Calculations on hexagonal ordered TaTe₁.₅Se₀.₅ (space group P-6m2) with r²SCAN+rVV10 yield a states at the Fermi level of 0.43 per eV per atom.
With r²SCAN, we obtain for monoclinic VCr₃As₄ (space group P2/m) a volume of 17 Å³ per atom.
Calculations on monoclinic TaCoIr (space group C2/m) with r²SCAN yield a nearest neighbours (Co–Ir) of 2.58 Å, a nearest neighbours (Ta–Ir) of 2.62 Å and a nearest neighbours (Co–Co) of 2.64 Å.
With r²SCAN+rVV10, we obtain for YSbTe (space group P4/nmm) a nearest neighbours (Sb–Sb) of 3.00 Å and a nearest neighbours (Y–Te) of 3.14 Å.
With r²SCAN+rVV10, we obtain for triclinic C₁₃H₁₁Cl₂N (space group P-1) a mean Bader basin volume (C) of 9.2 Å³, a mean Bader basin volume (H) of 6.5 Å³, a mean Bader basin volume (N) of 16.2 Å³ and a mean Bader basin volume (Cl) of 28.9 Å³.
Calculations on cubic Sc₆Ni₇Al₁₆ (space group Fm-3m) with r²SCAN yield a hydrostatic bulk modulus of 123 GPa.
With r²SCAN, we obtain for cubic Sc₂PdZn (space group Fm-3m) a theoretical band gap of 0.0 eV.
Calculations on trigonal Rb₃Li₂PuBr₉ (space group P-3m1) with r²SCAN+U yield an energy above hull of 29 meV/atom and a density of 4.07 g/cm³.
With r²SCAN, we obtain for monoclinic PdAgAu₂Sn₆ (space group P2₁/c) an electrons per atom (filled shells, Pd 4d) of 9.3, a band centre from the Fermi level (filled shells, Pd 4d) of -3.60 eV, an electrons per atom (filled shells, Ag 4d) of 9.8, a band centre from the Fermi level (filled shells, Ag 4d) of -5.39 eV, an electrons per atom (filled shells, Au 5d) of 9.6 and a band centre from the Fermi level (filled shells, Au 5d) of -5.02 eV.
Calculations on Ag2MnCl6 (space group R-3) with HSE06 yield a theoretical band gap of 1.3 eV.
With r²SCAN+U, we obtain for tetragonal BiMn₂PaO₈ (space group I-4m2) an electron mass (in the ab plane) of 9.6 m_e and an electron mass (along c) of 9.8 m_e.
Calculations on Cs3TlAu6S5 (space group P31m) with r²SCAN+rVV10 yield a shear modulus of 6.5 GPa, a Young's modulus of 17.3 GPa, a Poisson ratio of 0.32, a density of 6.88 g/cm³, a hydrostatic bulk modulus of 14.2 GPa and a universal anisotropy index of 3.6.
With r²SCAN, we obtain for monoclinic K₅BiO₅ (space group C2/c) a formation energy of -1.4 eV per atom.
Calculations on trigonal Mg₇In₂ (space group P-31m) with r²SCAN yield a colour CIELAB (L*) of 96, a colour CIELAB (a*) of 0.00, a colour CIELAB (b*) of -1 and a colour CIELAB (C*) of 1.
With r²SCAN+rVV10 shifted to the HSE06 gap, we obtain for orthorhombic GeH₄ (space group P2₁2₁2₁) a refractive index at 589 nm (along a) of 1.63, a refractive index at 589 nm (along b) of 1.64 and a refractive index at 589 nm (along c) of 1.64.
Calculations on MgAuZn (space group P63/mmc) with r²SCAN yield a states at the Fermi level of 0.26 per eV per atom.
Calculations on monoclinic Fe₂IrI₈ (space group Cm) with r²SCAN+U+rVV10 yield a formation energy of -0.2 eV per atom.
Calculations on monoclinic K₂UO₂I₄ (space group C2/m) with r²SCAN+rVV10 yield a hole mass (along b) of 1.1 m_e, a hole mass (at 19° from a) of 1.6 m_e and a hole mass (at 19° from the normal to the ab plane) of 1.9 m_e.
Calculations on monoclinic Ba₄Mg₃Ag₂ (space group C2/m) with r²SCAN yield a magnetic moment of 0.0 μB per atom.
Calculations on monoclinic TlNbOBr₄ (space group C2) with r²SCAN+rVV10 yield a field gradient Vzz (O) of -1.98 ×10²¹ V/m², a field gradient's asymmetry (O) of 0.14, a quadrupole coupling size (O) of 1.23 MHz and a highest NQR line (O) of 0.367 MHz.
Calculations on SrBi3Fe3TiO12 (space group R3) with r²SCAN+U yield an elastic constant (C15) of 0.8 GPa.
With r²SCAN, we obtain for ScRuIrGa (space group Pmmm) a mean interband ε2 from 800 to 2500 nm of 17.
Calculations on monoclinic ScHf₂Fe₄Si₄ (space group C2/m) with r²SCAN yield a mean Bader basin volume (Sc) of 11.1 Å³, a mean Bader basin volume (Hf) of 13.2 Å³, a mean Bader basin volume (Fe) of 13.2 Å³ and a mean Bader basin volume (Si) of 17.5 Å³.
With r²SCAN, we obtain for cubic U₄Os₇Ge₆ (space group Im-3m) a plasma frequency of 2.15 eV, a rms Fermi velocity of 1.66 ×10⁵ m/s, a resistivity times mean free path of 21.5 ×10⁻¹⁶ Ω m² and a spin polarisation of current of -25 %.